DFT results

compound	symmetry	system	theory	remark	result
monoclinic HfO2	P21/c	Ir on Hf's site, net spin 1 μB at charge -4 and 0 μB at charge -5, in a metastable form at charge -4	HISS	it has rearranged away from the named sites; one charge is never the lowest (negative U); an unsure charge correction; such values missed their lab check	vertical emission energy for radiative capture of an electron by the defect in charge state -4 0.16 eV; Franck-Condon photoionization energy for electron release from charge -5 2.46 eV
fcc-Rh(111) with post-deposition-annealed C, 8.0 atoms/nm² placed at random	-	averaged over 2 configurations, surface cell area 100 Å²	LAK + Boltzmann transport	the same calculation in r2SCAN missed its lab check	1 − p, with p the Fuchs specularity parameter (0 for specular reflection) 0.876; surface-scattering contribution to the resistivity–thickness product per surface, thick-film limit 4.53 μΩ cm nm
a-Al2O3 slab with 7.2 OH per nm² following Mo(C6H6)2 → Mo(C6H6)(ads) + C6H6(g)	-	reaction Mo(C6H6)* + H2 → MoH(C6H6·H)*, surface cell area 1.11 nm²	r2SCAN+rVV10	one patch of a glass that a learned potential made; the precursor's own reaction is doubtful; the slab has a lower form	Bader charge of the reacting Mo atom at the transition state 1.25 e; Bader charge of the reacting C atom at the transition state -0.04 e
SiCl-covered Si-terminated C54-TiSi2(111)	-	supercell area of 1.36 nm²	RPBE//rev-vdW-DF2	not checked against measurements; the surface itself rearranges; at best metastable in rev-vdW-DF2	adsorbate formation energy, averaged over all adsorbates at 5.9/nm², with respect to SiH4(g), HCl(g) and H2(g) -0.67 eV; adsorbate formation energy, averaged over all adsorbates at 11.0/nm², with respect to SiH4(g), HCl(g) and H2(g) -0.09 eV